Calculated properties

| compound | space group | system | theory | result |
|---|---|---|---|---|
| Al2Ca3Si2Te2 | R-3m, No. 166 | - | HSE06 hybrid DFT | calculated bandgap energy 0.29 eV |
| CdZn3Se4 | I-42m | bands: hse06, direction: fastest, kelvin: 300, field: 100, length: 50 | ensemble Monte Carlo (on r2SCAN's valleys corrected by HSE06) | electron v_avg from x = 0 to 50 nm under an applied field of 100 kV/cm 3.56 10⁷ cm/s; Monte Carlo electron mobility along the field 920 cm² V⁻¹ s⁻¹ |
| MnLaAsO6 | P312, No. 149 | - | r2SCAN meta-GGA | orientationally averaged coefficient of linear thermal expansion α_L at 300 K from fully quasiharmonic r²SCAN calculations 3.9 10⁻⁶/K; absolute ratio of negative- to positive-Grüneisen mode contributions to thermal expansion at 300 K, calculated with r²SCAN 2 %; r2SCAN lattice thermal conductivity to linear CTE ratio κ_L/α at 300 K 2.51 MW/m |
| lithium copper oxide LiCuO2 | R-3m, No. 166 | - | r2SCAN+U | compression modulus 135 GPa |